First-principles data

Ge1 Si3 Ti2 [Pmmn, No. 59], As in dilute solid solution
functional: r2SCAN
As solution enthalpy: 0.12 eV
enthalpy of solution of As at saturation: 0.69 eV
volume change per As solute atom: 0.3 Å³

In1 Pd1 Y2 (111) surface [Fm-3m, No. 225]
functional: r2SCAN
specific surface energy: 1.01 J/m^2

Ca4Fe9O17 [C2]
functional: r2SCAN
E<sub>form</sub>: -2.10 eV atom⁻¹

Co6 Fe5 Ge1 (123) surface [Immm, No. 71]
functional: r2SCAN
work function φ: 4.84 eV

YSc3O6 [P21/m]
functional: G0W0 with spin-orbit coupling
computed band gap E<sub>g</sub>: 4.90 eV

F2 Na1 Nb1 O2 [P2<sub>1</sub>/c, No. 14]
functional: r2SCAN+rVV10
volume per atom: 12.9 Å3/atom

MgVSi2O6 [C2/c]
functional: BEEF-vdW
E<sub>form</sub>: -2.59 eV atom⁻¹

Mg4 S1 Se2 Te1 (100) surface [P-4m2, No. 115], atoms: as cut
functional: band alignment in G0W0 (on r2SCAN's bands)
ionization energy (G0W0): 6.02 eV
EA (G0W0): 2.29 eV

Sr3BiBr3 [Pm-3m]
functional: r2SCAN+rVV10
shear modulus G: 18 GPa
Young's modulus E: 45 GPa

As1 Bi1 Cd2 O6 [Cmc2<sub>1</sub>, No. 36], NSP calculation
functional: r2SCAN
computed band gap E<sub>g</sub>: 2.49 eV

Cu2 Ga1 S1 Se2 [Cc, No. 9]
functional: r2SCAN
magnetic moment: 0.00 Bohr magnetons per atom

Sr2Pd6Sb [C2/m]
functional: r2SCAN+rVV10
magnetic moment: 0.00 Bohr magnetons per atom

As3 Ca2 Co1 Ni2 [Immm, No. 71]
functional: r2SCAN
E<sub>form</sub>: -0.73 eV atom⁻¹

orthorhombic perovskite CdHfO<sub>3</sub>
functional: the study of doping limits (r2SCAN, against HSE06's band edges)
depth of the n-type pinning level below the bottom of the conduction band: 0.39 eV
p-type doping limit above the VBM: 2.10 eV

Ba9 Ca17 O27 Sn1 [P3m1, No. 156]
functional: r2SCAN0
computed band gap E<sub>g</sub>: 3.13 eV

Ag3 Pd2 Sr1 (21-30) surface [P6/mmm, No. 191]
functional: r2SCAN
work function φ: 3.57 eV